Simulation summary

According to PBE0-D3(BJ), the gas-phase reaction MoO(OEt)4 → MoO(OEt)3 + OEt has a d_reactant(Mo-O), leaving ligand of 1.905 Å, a total WMBO to the leaving ligand of 0.79, a relaxed force constant of the bond that breaks of 296 N/m, a net Bader charge on the leaving group in the reactant of -0.52 e and a vertical electronic dissociation energy (unrelaxed fragments) of 393 kJ mol⁻¹.
At the PBE0-D3(BJ) level, the gas-phase reaction MoF5(OiPr) → MoF5 + OiPr shows a d_reactant(Mo-O), leaving ligand of 1.789 Å, a total WMBO to the leaving ligand of 1.18, a relaxed force constant of the bond that breaks of 503 N/m, a net Bader charge on the leaving group in the reactant of -0.27 e and a vertical electronic dissociation energy (unrelaxed fragments) of 395 kJ mol⁻¹.
According to PBE0-D3(BJ), the gas-phase reaction Mo(acac)3 → Mo(acac)2 + acac (acac: acetylacetonato) has a d_reactant(Mo-O), leaving ligand of 2.068 Å, a total WMBO to the leaving ligand of 0.90, a net Bader charge on the leaving group in the reactant of -0.70 e and a vertical electronic dissociation energy (unrelaxed fragments) of 584 kJ mol⁻¹.
At the PBE0-D3(BJ) level, the gas-phase reaction Mo(thd)3 → Mo(thd)2 + thd (thd: 2,2,6,6-tetramethyl-3,5-heptanedionato) shows a d_reactant(Mo-O), leaving ligand of 2.058 Å, a total WMBO to the leaving ligand of 0.90, a net Bader charge on the leaving group in the reactant of -0.70 e and a vertical electronic dissociation energy (unrelaxed fragments) of 599 kJ mol⁻¹.
According to PBE0-D3(BJ), the gas-phase reaction MoCl3(OiPr)2 → MoCl3(OiPr) + OiPr has a d_reactant(Mo-O), leaving ligand of 1.802 Å, a total WMBO to the leaving ligand of 1.12, a relaxed force constant of the bond that breaks of 438 N/m, a net Bader charge on the leaving group in the reactant of -0.37 e and a vertical electronic dissociation energy (unrelaxed fragments) of 399 kJ mol⁻¹.
At the PBE0-D3(BJ) level, the gas-phase reaction Mo(OMe)6 → Mo(OMe)5 + OMe shows a d_reactant(Mo-O), leaving ligand of 1.905 Å, a total WMBO to the leaving ligand of 0.81, a relaxed force constant of the bond that breaks of 280 N/m, a net Bader charge on the leaving group in the reactant of -0.50 e and a vertical electronic dissociation energy (unrelaxed fragments) of 343 kJ mol⁻¹.
According to PBE0-D3(BJ), the gas-phase reaction MoF5(OH) → MoF5 + OH has a d_reactant(Mo-O), leaving ligand of 1.825 Å, a total WMBO to the leaving ligand of 1.09, a relaxed force constant of the bond that breaks of 409 N/m, a net Bader charge on the leaving group in the reactant of -0.39 e and a vertical electronic dissociation energy (unrelaxed fragments) of 387 kJ mol⁻¹.
According to PBE0-D3(BJ), the gas-phase reaction MoF2(OH)3 → MoF2(OH)2 + OH has a d_reactant(Mo-O), leaving ligand of 1.872 Å, a total WMBO to the leaving ligand of 0.96, a relaxed force constant of the bond that breaks of 376 N/m, a net Bader charge on the leaving group in the reactant of -0.49 e and a vertical electronic dissociation energy (unrelaxed fragments) of 416 kJ mol⁻¹.
According to PBE0-D3(BJ), the gas-phase reaction MoO2Cl2(thf) → MoO2Cl2 + THF (thf: tetrahydrofuran) has a d_reactant(Mo-O), leaving ligand of 2.408 Å, a total WMBO to the leaving ligand of 0.16, a relaxed force constant of the bond that breaks of 42 N/m, a net Bader charge on the leaving group in the reactant of 0.05 e and a vertical electronic dissociation energy (unrelaxed fragments) of 84 kJ mol⁻¹.
At the PBE0-D3(BJ) level, the gas-phase reaction MoF4(OH) → MoF4 + OH shows a d_reactant(Mo-O), leaving ligand of 1.835 Å, a total WMBO to the leaving ligand of 1.10, a relaxed force constant of the bond that breaks of 470 N/m, a net Bader charge on the leaving group in the reactant of -0.41 e and a vertical electronic dissociation energy (unrelaxed fragments) of 409 kJ mol⁻¹.
At the PBE0-D3(BJ) level, the gas-phase reaction MoOCl3 → MoCl3 + O shows a d_reactant(Mo-O), leaving ligand of 1.642 Å, a total WMBO to the leaving ligand of 2.01, a relaxed force constant of the bond that breaks of 916 N/m, a net Bader charge on the leaving group in the reactant of -0.73 e and a vertical electronic dissociation energy (unrelaxed fragments) of 612 kJ mol⁻¹.